First-principles data

compound  space group  case  theory  result  expt.
tetragonal Cu₃NiSb₂  P4̄m2, No. 115  -  r2SCAN meta-GGA  mass density 8.67 g/cc; decomposition energy ΔE_d (compound minus competing phases) 64 meV/atom; cohesive energy of the solid 3.60 eV/atom; DOS at E_F 0.38 per eV per atom  -
monoclinic AlNi₂NaO₆  P2/m, No. 10  -  r2SCAN+rVV10  mass density 3.96 g/cc; cohesive energy of the solid 4.94 eV/atom  -
BaSr2Hf2O7  I4/mmm  -  DFT (PBE)  mass density 7.06 g/cc; decomposition energy ΔE_d (compound minus competing phases) 11 meV/atom; cohesive energy of the solid 6.53 eV/atom  -
tetragonal ZnIBr  I4̄2d, No. 122  -  r2SCAN meta-GGA  mass density 2.32 g/cc; decomposition energy ΔE_d (compound minus competing phases) 18 meV/atom; cohesive energy of the solid 2.21 eV/atom  -
K4TiMn2As4  P-42c  -  r2SCAN+rVV10  mass density 3.53 g/cc; cohesive energy of the solid 3.19 eV/atom  -
orthorhombic B19 titanium nickelide  -  nonmagnetic calculation  r2SCAN meta-GGA  mass density 6.62 g/cc; cohesive energy of the solid 5.04 eV/atom; DOS at E_F 0.80 per eV per atom  TiNi (phase not stated): density 6450 kg/m³
CrB-type vanadium monoboride  -  -  DFT (PBE)  mass density 5.65 g/cc; decomposition energy ΔE_d (compound minus competing phases) -53 meV/atom; cohesive energy of the solid 6.67 eV/atom; DOS at E_F 0.31 per eV per atom  density 5.6 g/cm³
tetragonal ZnGdAsO  P4/nmm, No. 129  -  r2SCAN meta-GGA  mass density 7.42 g/cc; decomposition energy ΔE_d (compound minus competing phases) -59 meV/atom; cohesive energy of the solid 4.80 eV/atom  -
orthorhombic Ir₆Os₂HfSc  Amm2, No. 38  nonmagnetic calculation  r2SCAN meta-GGA  mass density 19.42 g/cc; cohesive energy of the solid 7.32 eV/atom; DOS at E_F 0.943 per eV per atom  -
hexagonal TaTlSe₂  P6̄m2, No. 187  -  r2SCAN meta-GGA  mass density 9.00 g/cc; decomposition energy ΔE_d (compound minus competing phases) 17 meV/atom; cohesive energy of the solid 4.53 eV/atom; DOS at E_F 0.47 per eV per atom  -
CeOs3B2  P6/mmm  -  r2SCAN meta-GGA  mass density 15.11 g/cc; decomposition energy ΔE_d (compound minus competing phases) 42 meV/atom; cohesive energy of the solid 7.19 eV/atom; DOS at E_F 0.68 per eV per atom  -
Lu2YN2I3  C2/m  -  r2SCAN+rVV10  mass density 6.85 g/cc; decomposition energy ΔE_d (compound minus competing phases) 194 meV/atom; cohesive energy of the solid 5.13 eV/atom  -
tetragonal Mn₂CsAsPo  I4mm, No. 107  -  r2SCAN meta-GGA  mass density 5.71 g/cc; decomposition energy ΔE_d (compound minus competing phases) 1 meV/atom; cohesive energy of the solid 3.13 eV/atom  -
quaternary Heusler CoFeMnSi  -  -  r2SCAN+rVV10  mass density 7.69 g/cc; decomposition energy ΔE_d (compound minus competing phases) 61 meV/atom; cohesive energy of the solid 4.88 eV/atom; DOS at E_F 0.30 per eV per atom  -
monoclinic Tl₁₃Mn₂Li₂O₃  C2/m, No. 12  -  r2SCAN meta-GGA  mass density 10.32 g/cc; decomposition energy ΔE_d (compound minus competing phases) 95 meV/atom; cohesive energy of the solid 2.85 eV/atom; DOS at E_F 0.39 per eV per atom  -
hexagonal Al₃NiY₃Ge₂  P6̄2m, No. 189  -  DFT (PBE)  mass density 5.23 g/cc; decomposition energy ΔE_d (compound minus competing phases) -23 meV/atom; cohesive energy of the solid 4.66 eV/atom; DOS at E_F 0.50 per eV per atom  -